Compound  Symmetry  Case  Theory  Remark  Dissolution energy from the elemental solute [eV]
NiAs-type ScTe  -  dilute limit of Si doping  r2SCAN+rVV10  it replaces Te; with a chemical potential of -2.6 eV for the replaced atom  -1.70
L12 GeMn<sub>3</sub>  -  dilute limit of Cu doping  DFT (r2SCAN)  it replaces Mn; with a chemical potential of -0.05 eV for the replaced atom  0.22
C<sub>4</sub>Hf<sub>5</sub>N  Immm, no. 71  dilute limit of Ge doping  DFT (r2SCAN)  it replaces C; with a chemical potential of -1.92 eV for the replaced atom  1.92
hexagonal ZrP  P63/mmc  dilute In solute  DFT (r2SCAN)  it replaces P; with a chemical potential of -2.41 eV for the replaced atom  0.78
palladium telluride (Pd<sub>8</sub>Te)  I4/mmm, no. 139  dilute limit of Rh doping  DFT (r2SCAN)  it replaces Te; with a chemical potential of -1.25 eV for the replaced atom  0.27
strontium nickel germanide (SrNiGe<sub>3</sub>)  I4mm, no. 107  dilute limit of Zr doping  DFT (r2SCAN)  it replaces Sr; with a chemical potential of -1.79 eV for the replaced atom  -0.43
1T-HfTe<sub>2</sub>  P-3m1, no. 164  dilute limit of Sn doping  r2SCAN+rVV10  it replaces Hf; with a chemical potential of -2.89 eV for the replaced atom  -0.02
C40 Si<sub>2</sub>Ta  -  dilute limit of Ca doping  DFT (r2SCAN)  it replaces Ta; with a chemical potential of -1.38 eV for the replaced atom  1.67
intermetallic La<sub>2</sub>Ni<sub>2</sub>In  Pbam, no. 55  dilute limit of Sn doping  DFT (r2SCAN)  it replaces In; with a chemical potential of -1.18 eV for the replaced atom  -1.58
vanadium carbide (V<sub>8</sub>C<sub>7</sub>)  P4<sub>3</sub>32, no. 212  dilute limit of Si doping  DFT (r2SCAN)  it replaces V; with a chemical potential of -1.21 eV for the replaced atom  2.41
lanthanum aluminum germanide (LaAlGe)  I4<sub>1</sub>md, no. 109  dilute limit of Hf doping  DFT (r2SCAN)  it replaces La; with a chemical potential of -2.07 eV for the replaced atom  0.54
gamma-AlTi  -  dilute limit of Bi doping  DFT (r2SCAN)  it replaces Al; with a chemical potential of -0.74 eV for the replaced atom  0.49
intermetallic ScZrMo<sub>4</sub>  F-43m, no. 216  dilute limit of Cu doping  DFT (r2SCAN)  it replaces Mo; with a chemical potential of 0.0 eV for the replaced atom  0.47
zirconium silicide (Zr<sub>2</sub>Si)  I4/mcm, no. 140  dilute limit of Cu doping  DFT (r2SCAN)  it replaces Si; with a chemical potential of -2.48 eV for the replaced atom  -0.03
CeRhAl  Pnma  dilute Sn solute  DFT (r2SCAN)  it replaces Al; with a chemical potential of -1.05 eV for the replaced atom  -1.26
rocksalt CNb  -  dilute limit of Cu doping  DFT (r2SCAN)  it replaces C; with a chemical potential of 0.0 eV for the replaced atom  2.64